Calculated properties

Q: What does r²SCAN+rVV10 give for C₁₆H₂₂CuN₄O₁₀ [P1̄]?
A: The number of 2p electrons per nitrogen atom in filled states is 3.9, the occupied N 2p band center relative to the valence band maximum is -6.25 eV, the number of 1s electrons per hydrogen atom in filled states is 0.6, the occupied H 1s band center relative to the valence band maximum is -6.67 eV, the number of 3d electrons per copper atom in filled states is 9.2 and the occupied Cu 3d band center relative to the valence band maximum is -1.80 eV.

Task: estimate the DFT-r2SCAN result for BaBiO₆Te [P312].
Answer: number of 5p electrons per barium atom in filled states 5.9, band center ε_5p − EF of occupied Ba states -11.58 eV, number of 6s electrons per bismuth atom in filled states 1.5, band center ε_6s − EF of occupied Bi states -9.04 eV, number of 6p electrons per bismuth atom in filled states 1.2 and band center ε_6p − EF of occupied Bi states -4.88 eV

Q: What does DFT-r2SCAN give for Ag₆Al₂Ga₃ [R3̄m]?
A: The number of 4d electrons per silver atom in filled states is 9.8, the band center ε_4d − EF of occupied Ag states is -5.37 eV, the number of 4s electrons per gallium atom in filled states is 1.3, the band center ε_4s − EF of occupied Ga states is -6.01 eV, the number of 4p electrons per gallium atom in filled states is 2.2 and the band center ε_4p − EF of occupied Ga states is -3.99 eV.

Task: estimate the r²SCAN+rVV10 result for Cl₃In [C2/m].
Answer: number of 5s electrons per indium atom in filled states 0.8, occupied In 5s band center relative to the valence band maximum -5.63 eV, number of 5p electrons per indium atom in filled states 1.4, number of 3p electrons per chlorine atom in filled states 5.4 and occupied Cl 3p band center relative to the valence band maximum -1.27 eV

Q: What does r²SCAN+rVV10 give for C6H16GaNO [P21]?
A: The number of 4p electrons per gallium atom in filled states is 1.1, the occupied Ga 4p band center relative to the valence band maximum is -3.07 eV, the number of 2p electrons per carbon atom in filled states is 3.2, the occupied C 2p band center relative to the valence band maximum is -4.26 eV, the number of 2p electrons per oxygen atom in filled states is 4.8 and the occupied O 2p band center relative to the valence band maximum is -2.36 eV.

Task: estimate the r²SCAN+rVV10 result for Fr2PCl7 [Fm-3m].
Answer: number of 3p electrons per phosphorus atom in filled states 2.6, number of 3p electrons per chlorine atom in filled states 5.4 and occupied Cl 3p band center relative to the valence band maximum -2.55 eV

Q: What does r²SCAN+rVV10 give for Au₃Ba₂MnSb₄ [P4̄m2]?
A: The number of 5p electrons per barium atom in filled states is 6.0, the band center ε_5p − EF of occupied Ba states is -14.15 eV, the number of 3d electrons per manganese atom in filled states is 5.5, the band center ε_3d − EF of occupied Mn states is -3.72 eV, the number of 5d electrons per gold atom in filled states is 9.7 and the band center ε_5d − EF of occupied Au states is -5.12 eV.

Q: What does r²SCAN+rVV10 give for HfPbTe₄Tl₂ [C2/c]?
A: The number of 6s electrons per thallium atom in filled states is 1.9, the occupied Tl 6s band center relative to the valence band maximum is -5.57 eV, the number of 6p electrons per thallium atom in filled states is 1.1, the number of 6s electrons per lead atom in filled states is 1.9, the occupied Pb 6s band center relative to the valence band maximum is -8.16 eV and the number of 6p electrons per lead atom in filled states is 1.8.

Q: What does DFT-r2SCAN give for ZrPd3 [Pm-3m]?
A: The number of 4d electrons per zirconium atom in filled states is 2.8, the band center ε_4d − EF of occupied Zr states is -4.16 eV, the number of 4d electrons per palladium atom in filled states is 9.2 and the band center ε_4d − EF of occupied Pd states is -4.30 eV.

Q: What does DFT-r2SCAN give for Ga₃Zn₂Zr [Cmmm]?
A: The number of 4d electrons per zirconium atom in filled states is 3.5, the band center ε_4d − EF of occupied Zr states is -2.42 eV, the number of 3d electrons per zinc atom in filled states is 9.9, the band center ε_3d − EF of occupied Zn states is -7.93 eV, the number of 4s electrons per gallium atom in filled states is 1.2 and the band center ε_4s − EF of occupied Ga states is -6.76 eV.

Q: What does r²SCAN+rVV10 give for AsBiNa₂Se₄ [P2/m]?
A: The number of 4p electrons per selenium atom in filled states is 4.7 and the occupied Se 4p band center relative to the valence band maximum is -2.06 eV.

Q: What does DFT-r2SCAN give for Ca4Ag3Sn [R-3m]?
A: The number of 4d electrons per silver atom in filled states is 9.9, the band center ε_4d − EF of occupied Ag states is -5.02 eV, the number of 5s electrons per tin atom in filled states is 1.7, the band center ε_5s − EF of occupied Sn states is -7.24 eV, the number of 5p electrons per tin atom in filled states is 4.2 and the band center ε_5p − EF of occupied Sn states is -1.73 eV.

Task: estimate the r²SCAN+U result for AsGeNiO₆ [P3̄1c].
Answer: number of 3d electrons per nickel atom in filled states 8.1, band center ε_3d − EF of occupied Ni states -2.78 eV, number of 4s electrons per germanium atom in filled states 0.6, band center ε_4s − EF of occupied Ge states -7.95 eV, number of 4p electrons per germanium atom in filled states 0.9 and band center ε_4p − EF of occupied Ge states -4.92 eV

Q: What does r²SCAN+U give for LuNpO₃ [Pnma]?
A: The number of 5d electrons per lutetium atom in filled states is 1.2, the occupied Lu 5d band center relative to the valence band maximum is -4.67 eV, the number of 4f electrons per lutetium atom in filled states is 14, the occupied Lu 4f band center relative to the valence band maximum is -3.53 eV, the number of 6d electrons per neptunium atom in filled states is 1.2 and the occupied Np 6d band center relative to the valence band maximum is -4.57 eV.

Task: estimate the r²SCAN+rVV10 result for Ba(OH)₂·3H₂O [Pnma].
Answer: number of 5p electrons per barium atom in filled states 5.9, occupied Ba 5p band center relative to the valence band maximum -9.86 eV, number of 2p electrons per oxygen atom in filled states 5.1, occupied O 2p band center relative to the valence band maximum -2.52 eV, number of 1s electrons per hydrogen atom in filled states 0.4 and occupied H 1s band center relative to the valence band maximum -5.76 eV

Q: What does DFT-r2SCAN give for Y3Co3Ga8 [Immm]?
A: The number of 4p electrons per gallium atom in filled states is 2.3 and the band center ε_4p − EF of occupied Ga states is -3.40 eV.

Q: What does DFT-r2SCAN give for MgPtScZn [F4̄3m]?
A: The number of 3d electrons per scandium atom in filled states is 2.2, the band center ε_3d − EF of occupied Sc states is -2.18 eV, the number of 5d electrons per platinum atom in filled states is 9.2, the band center ε_5d − EF of occupied Pt states is -3.51 eV, the number of 3d electrons per zinc atom in filled states is 10 and the band center ε_3d − EF of occupied Zn states is -7.56 eV.

Q: What does r²SCAN+rVV10 give for KTlCdGeTe4 [I222]?
A: The number of 3p electrons per potassium atom in filled states is 6.0, the occupied K 3p band center relative to the valence band maximum is -13.67 eV, the number of 6s electrons per thallium atom in filled states is 1.9, the occupied Tl 6s band center relative to the valence band maximum is -4.65 eV, the number of 6p electrons per thallium atom in filled states is 1.2 and the number of 4d electrons per cadmium atom in filled states is 10.

Task: estimate the DFT-r2SCAN result for Sr5Ge3 [I4/mcm].
Answer: number of 4s electrons per germanium atom in filled states 1.7, band center ε_4s − EF of occupied Ge states -7.46 eV, number of 4p electrons per germanium atom in filled states 4.1 and band center ε_4p − EF of occupied Ge states -1.22 eV

Task: estimate the DFT-r2SCAN result for Ba2IrPdIn4 [Amm2].
Answer: number of 5s electrons per indium atom in filled states 1.3, band center ε_5s − EF of occupied In states -5.56 eV, number of 5p electrons per indium atom in filled states 2.3 and band center ε_5p − EF of occupied In states -2.60 eV

Q: What does r²SCAN+U give for O₅Sr₂Ti₂ [Cc]?
A: The number of 3d electrons per titanium atom in filled states is 2.2, the occupied Ti 3d band center relative to the valence band maximum is -3.57 eV, the number of 2p electrons per oxygen atom in filled states is 5.1 and the occupied O 2p band center relative to the valence band maximum is -4.83 eV.

Task: estimate the DFT-r2SCAN result for Al₂NiSc₃ [P4/mmm].
Answer: number of 3d electrons per scandium atom in filled states 2.0, band center ε_3d − EF of occupied Sc states -1.97 eV, number of 3d electrons per nickel atom in filled states 8.8, band center ε_3d − EF of occupied Ni states -2.14 eV, number of 3p electrons per aluminum atom in filled states 2.5 and band center ε_3p − EF of occupied Al states -2.61 eV

Q: What does DFT-r2SCAN give for LaNiSb [P6₃/mmc]?
A: The number of 5d electrons per lanthanum atom in filled states is 2.1, the band center ε_5d − EF of occupied La states is -2.50 eV, the number of 4f electrons per lanthanum atom in filled states is 0.2, the band center ε_4f − EF of occupied La states is -1.64 eV, the number of 3d electrons per nickel atom in filled states is 9.0 and the band center ε_3d − EF of occupied Ni states is -1.54 eV.

Q: What does r²SCAN+rVV10 give for In₂Ta₃Te₆ [R32]?
A: The number of 5s electrons per indium atom in filled states is 1.8, the band center ε_5s − EF of occupied In states is -4.03 eV, the number of 5p electrons per indium atom in filled states is 1.3, the number of 5d electrons per tantalum atom in filled states is 4.2, the band center ε_5d − EF of occupied Ta states is -2.27 eV and the number of 5s electrons per tellurium atom in filled states is 1.7.

Task: estimate the DFT-r2SCAN result for AlPt₄Si₃ [Pm].
Answer: number of 5d electrons per platinum atom in filled states 9.0, band center ε_5d − EF of occupied Pt states -4.79 eV, number of 3p electrons per aluminum atom in filled states 2.2, band center ε_3p − EF of occupied Al states -4.79 eV, number of 3p electrons per silicon atom in filled states 2.7 and band center ε_3p − EF of occupied Si states -5.01 eV

Task: estimate the r²SCAN+rVV10 result for BaH₄S₃ [Pmc2₁].
Answer: number of 5p electrons per barium atom in filled states 6.0, occupied Ba 5p band center relative to the valence band maximum -11.24 eV, number of 1s electrons per hydrogen atom in filled states 0.6, occupied H 1s band center relative to the valence band maximum -4.98 eV, number of 3p electrons per sulfur atom in filled states 4.9 and occupied S 3p band center relative to the valence band maximum -1.76 eV

Task: estimate the DFT-r2SCAN result for LaRh5Sb2 [Immm].
Answer: number of 5s electrons per antimony atom in filled states 1.5, band center ε_5s − EF of occupied Sb states -10.52 eV, number of 5p electrons per antimony atom in filled states 3.1 and band center ε_5p − EF of occupied Sb states -4.38 eV

Q: What does DFT-r2SCAN give for IrMg₂Pd [P4/mmm]?
A: The number of 5d electrons per iridium atom in filled states is 8.7, the band center ε_5d − EF of occupied Ir states is -1.89 eV, the number of 4d electrons per palladium atom in filled states is 9.6 and the band center ε_4d − EF of occupied Pd states is -3.01 eV.

Q: What does r²SCAN+rVV10 give for C₅H₅ClN₂ [P2₁/c]?
A: The number of 3p electrons per chlorine atom in filled states is 5.1 and the occupied Cl 3p band center relative to the valence band maximum is -3.79 eV.

Q: What does r²SCAN+rVV10 give for C₂₃H₁₆ [P2₁]?
A: The number of 2p electrons per carbon atom in filled states is 3.1, the occupied C 2p band center relative to the valence band maximum is -5.50 eV, the number of 1s electrons per hydrogen atom in filled states is 0.7 and the occupied H 1s band center relative to the valence band maximum is -6.09 eV.

Task: estimate the DFT-r2SCAN result for O₄Tl₃V [Imm2].
Answer: number of 6s electrons per thallium atom in filled states 1.7, occupied Tl 6s band center relative to the valence band maximum -3.27 eV, number of 6p electrons per thallium atom in filled states 0.7, occupied Tl 6p band center relative to the valence band maximum -3.01 eV, number of 3d electrons per vanadium atom in filled states 3.0 and occupied V 3d band center relative to the valence band maximum -3.33 eV

Q: What does DFT-r2SCAN give for MgPd₉Sn₂ [P4/mmm]?
A: The number of 4d electrons per palladium atom in filled states is 9.4, the band center ε_4d − EF of occupied Pd states is -2.60 eV, the number of 5s electrons per tin atom in filled states is 1.4, the band center ε_5s − EF of occupied Sn states is -7.49 eV, the number of 5p electrons per tin atom in filled states is 2.4 and the band center ε_5p − EF of occupied Sn states is -4.22 eV.